DFT results

Zr-Co compound ZrCo5 (F-43m, no. 216) | PET-OMat-S (machine-learned potential) | shear modulus (Hill average): 58.06 GPa | Young's modulus (Hill average): 155.3 GPa | elastic constant C11: 225.4 GPa | elastic constant C12: 126.1 GPa | elastic constant C44: 64.44 GPa | Poisson's ratio (Hill average): 0.337
Ni4Ru3Al (Pmmm), +0.75% biaxial strain in the (001) plane | PET-OMAD-S (machine-learned potential) | energy relative to the unstrained cell: 1.356 meV/atom | mean in-plane stress, positive in tension: 2.399 GPa
AgF2 (Cmce), +1.5% biaxial strain in the (010) plane | r2SCAN+D3(BJ) | lattice constant a: 5.768 Å | lattice constant b: 5.553 Å | lattice constant c: 5.271 Å | density: 5.739 g/cm³ | mean distance to the nearest neighbour: 2.088 Å | shortest distance from Ag to its first shell of neighbours: 2.088 Å [measured: unstrained AgF2 (Pbca): density = 5.942 g/cm³ (293 K)]
SeSn3Te2 (P-3m1, no. 164), under uniaxial strain of +1% in the [0001] direction | vdW-DF3-opt2 (remark: without LO-TO splitting) | highest zone-center phonon frequency: 141 cm⁻¹
Hf2MoSiC4 (P3m1) | r2SCAN | density of states within about 0.2 eV of the Fermi level: 0.327 states/eV per atom
Hf4NiPd7Zn4 (P-43m) | MACE-MPA-0 (machine-learned potential) | formation energy: -0.63 eV per atom
magnesium mercury cadmium selenide (MgHgCdSe3) (P3m1, no. 156) | PBE0@PBE | calculated band gap: 1.74 eV
calcium iridium cobalt silicide (CaIrCoSi2) (F222, no. 22), I-4m2-ordered | MACE-MPA-0 (machine-learned potential) | volume: 16.0 Å³ per atom
AlB2-type yttrium disilicide | rSCAN | calculated band gap: 0.00 eV [measured: YSi2 (phase not stated): band gap = 0 eV (metallic, no gap)]
Ir-Rh-Ga compound IrRhGa4 (P4/mmm, no. 123) | PET-OMAD-S (machine-learned potential) | elastic constant C44: 25.28 GPa | Poisson's ratio (Hill average): 0.406 | longitudinal speed of sound in a polycrystal: 4.090 km/s | transverse speed of sound in a polycrystal: 1.625 km/s | elastic Debye temperature: 214.2 K
Rh5Co (P4/mmm) | r2SCAN (remark: doubtful: it includes the strain energy of another functional's geometry) | formation energy: 0.03 eV per atom
Nb-Rh-Co compound Nb2RhCo3 (R-3m, no. 166) | MACE-MPA-0 (machine-learned potential) | formation energy: -0.18 eV per atom
AgCu4 (P42/m) | r2SCAN | density of states within about 0.4 eV of the Fermi level: 0.272 states/eV per atom
D019 Fe3Ge, parallel spins | TM | net magnetic moment: 1.62 μB per atom [measured: Fe3Ge (ε (hexagonal), P63/mmc): saturation moment per atom = 1.65 μB]
niobium ruthenium platinum silicide (Nb2RuPt3Si4) (P-4m2, no. 115), at a pressure of 15 GPa | LDA | volume: 14.1 Å³ per atom
lead mercury zinc sulfide (Pb3HgZnS5) (R3m, no. 160) | mBEEF | mean electron effective mass: 0.68 electron masses